{"formula": "Br2I4K2Nb", "sg": "C2/m", "xc": "DFT (r2SCAN)", "mean distance from K to its 10 nearest neighbours [Å]": 3.810}
{"formula": "RbKBa4Bi2O10", "sg": "C2/m", "xc": "hybrid DFT (HSE06)", "mean distance from K to its 10 nearest neighbours [Å]": 3.225, "mean distance from Rb to its 10 nearest neighbours [Å]": 3.238}
{"formula": "CsH4K3S2Se2", "sg": "P1", "xc": "DFT (r2SCAN)", "mean distance from K to its 10 nearest neighbours [Å]": 3.357}